Simulation summary

formula & method & remark & result \\
\hline
gas-phase reaction Ru(EtCp)Et(CO)2 + NH3 → Ru(EtCp)(NH2)(CO)2 + C2H6 & PBE0-D3(BJ) & not checked against measurements; the barrier from the reactants' complex may be much higher & single-step enthalpy of the transition state relative to separated reactants at 298 K 222.7 kJ/mol; S(TS) − ΣS(separated reactants) at 298 K and 1 bar, one step -140 J/(mol K) \\
gas-phase reaction SiH2Br2 + HF → SiH2FBr + HBr & PBE0-D3(BJ) & not checked against measurements; the barrier from the reactants' complex may be much higher & single-step enthalpy of the transition state relative to separated reactants at 298 K 92.9 kJ/mol; S(TS) − ΣS(separated reactants) at 298 K and 1 bar, one step -135 J/(mol K) \\
abstraction reaction Al(CH$_3$)$_2$Cl + Cl → Al(CH$_2$)(CH$_3$)Cl + HCl in the gas phase & r2SCAN-D4//ωB97X-D3(BJ) & the same calculation in ωB97M-V missed its lab check on activation energies; the saddle lies below the separated products & ΔH‡ (298 K, doublet path, vs. separated reactants) -62.9 kJ/mol \\
gas-phase reaction Hf(NHiPr)(NMe2)3 → HfH(NMe2)3 + HN=CMe2 & ωB97M(2)//PBE0-D3(BJ) & not checked against measurements; the saddle lies below the separated products & Δ‡H at 298 K (one step) 145.8 kJ/mol \\